Computed values

c-Si, complex of interstitial Ni and substitutional Al, charge -1, atom: Si with 3 Si at 2.34 to 2.38 Å, 1 Ni at 2.37 Å and 1 Al at 2.48 Å, 2.4 Å from the defect
functional: r²SCAN ΔSCF
remark: such values missed their lab check; one k-point can split like atoms by about 0.3 eV; the frozen core may make Si's shifts 10 to 20% too large
Si 2p core-level binding energy shift from the defect-free crystal: -0.73 eV
Si 2p initial-state CLS vs. defect-free bulk: -0.69 eV
final-state term of the Si 2p CLS (referenced to the defect-free bulk): -0.04 eV

(-111)-oriented monoclinic HfO2 with a bare surface, band of the rock of CH3 bonded to Si (the highest in wavenumber of 3 such; 3 modes per cell) at the reacting site after the step SiMe3Cl → SiMe3* + Cl*, 1.3 nm² cell
functional: DFT-PBEsol
remark: not checked against measurements; the product may have lower forms
per-cell infrared absorption intensity for light polarized normal to the surface: 13 km/mol